Calculated properties

Compound  Space group  Case  Theory  Net spin on the atom (in its Voronoi cell) [electrons]
monoclinic HfO2  P21/c  S on O's site next to interstitial Cu, charge +2, spin 1/2, on the O site with 3 Hf at a mean 2.08 Å, about C1 symmetry, nucleus: Cu with 3 O at 1.91 to 1.95 Å, 1 S at 2.25 Å and 2 Hf at 2.60 to 2.61 Å, part of the defect and with the most spin  DD-PBE0 on HSE06 geometries  0.549
4H-silicon carbide  -  B<sub>C</sub>-Mg<sub>Si</sub> complex, 4H polytype, charge -2, spin 1/2, on the quasi-cubic site of C and the quasi-cubic site of Si, about C3v symmetry, nucleus: Si with 4 C at 1.82 to 1.91 Å, 4.95 Å from the atom with the most spin, mean of 3 alike  DD-PBE0 on HSE06 geometries  0.005